Calculated properties

We ran transition-state theory on r²SCAN+rVV10 (no better than guessing on published processes) on the initial uptake of tricarbonyl(2,3-dimethylbutadiene)ruthenium after the inhibitor acetylacetone (enol) (100 Pa; a layer with a one-molecule gap in each cell wherever it stays) on uncovered Ru(0001) compared with a SiOCH surrogate, methylated amorphous SiO<sub>2</sub> carrying 2.8 Si-bound CH<sub>3</sub> and 1.4 OH per nm² (precursor partial pressure 10 Pa) (remark: this method missed its lab check on sticking probabilities; first steps on ideal surfaces, not a film's selectivity; one patch of a glass that a learned potential made; the slab may have a lower form; this approach missed its lab check on selectivity; uptake on Ru(0001) may be too high; uptake on SiOCH may be too low) and found that its log10 of the Ru(0001)/SiOCH uptake rate ratio at 150 °C is 13.3.